DFT results

InGaZnO4 quenched into the amorphous state at 3 K ps⁻¹, O atom (neighbours Ga at 1.86 Å (which has 4 O), Zn at 1.94 Å (4 O), In at 2.09 Å (5 O)), quenched, defect-free, sample ID 1, 1 eV broadening applied, energy calibrant: measured ZnO peak | LAK with a full core hole on r2SCAN geometries (remark: not checked against measurements; a learned potential made the glass) | O K-edge absorption cross section at the 1st of 3 peaks 0.98 Mb | cross section at the 2nd of 3 maxima in the O K-edge NEXAFS 0.78 Mb | maximum cross-section of the 3rd of 3 peaks in the O K-edge absorption spectrum 0.44 Mb